Computed values

DFT-r2SCAN gives half-Heusler GdPtSb an energy released on N₂ uptake of 1.26 eV per molecule and a gravimetric N₂ uptake in the first step of 2.5 %.
DFT-r2SCAN gives GdMgAu5 (I-4m2) an energy released on N₂ uptake of 2.56 eV per molecule and a gravimetric N₂ uptake in the first step of 0.4 %.
DFT-r2SCAN gives tetragonal GdAu₂Si₂ (gadolinium gold silicide) (I4/mmm) an energy released on N₂ uptake of 4.25 eV per molecule and a gravimetric N₂ uptake in the first step of 4.6 %.
DFT-r2SCAN predicts that GdAuSb (P63/mmc) has an energy released on N₂ uptake of 2.68 eV per molecule and a gravimetric N₂ uptake in the first step of 0.5 %.
DFT-r2SCAN predicts that hexagonal YPt₂Sn intermetallic (P6₃/mmc) has an energy released on N₂ uptake of 2.71 eV per molecule and a gravimetric N₂ uptake in the first step of 1.6 %.